We ran PET-OMat-S+D3(BJ) (machine-learned potential) on a freestanding sheet of Br1 Mo1 Te4 in P-1, No. 2 (1L nanosheet) and found that its cleavage energy is 0.39 J m-2.
We ran PBE+D3(BJ) on Ga3 Se1 Te2 in C2/m, No. 12 and found that its lattice constant a is 17.09 Å, its unit-cell edge length b is 4.006 Å, its cell length c is 10.14 Å, its density ρ is 5.344 g cm⁻³, its nearest-neighbor distance averaged over all atoms is 2.526 Å and its conventional unit cell angle β is 103.4 degrees.